Simulation summary

[r2SCAN] Sc3Be2Si2As in P-6m2: electron-phonon resistivity at 300 K = 23.9 μΩ·cm